Fe4CoGa2 in R-3m was studied in r²SCAN, where its magnetic moment equals 1.52 μB per atom.